harmonic transition-state theory on optB88-vdW//rev-vdW-DF2 run on RhH(CO)(a) → Rh(CO)(a) + H(a) on the Rh(111) facet (remark: the same calculation in rev-vdW-DF2 missed its lab check on barriers; a ligand is bound by another atom than usual) finished: base-10 logarithm of the forward reaction rate constant in s⁻¹ at 200 °C = 11.7, base-10 logarithm of the forward reaction rate constant in s⁻¹ at 300 °C = 12.1, base-10 logarithm of the forward reaction rate constant in s⁻¹ at 400 °C = 12.4